| compound | system | method | remark | result |
|---|---|---|---|---|
| clean (111) facet of Cu | reaction SiH2I2 → SiH2I* + I* at a full inhibitor layer of butanethiol (bound by BuSH → C4H9S* + ½ H2; 6.1 per nm²), less one molecule per cell,, 1.48 nm² cell, gas at 10 Pa | transition-state theory on r²SCAN+rVV10 | not checked against measurements; with estimated vibrations | log10 of forward reaction events per site per second at 400 °C, disregarding the reverse reaction 4.0 |
| 5-atom Au cluster on the Ru(0001) surface | lowest heaped or upright form | r²SCAN+rVV10 | - | shortest intracluster Au–Au distance 2.74 Å; shortest interatomic distance to Ru in the surface 2.68 Å; Σq_Bader over the cluster atoms -0.95 e; cluster net spin magnetic moment from Hirshfeld analysis 0.0 μB; adhesion energy relative to the free cluster frozen in its supported geometry (positive = bound) 11.05 eV |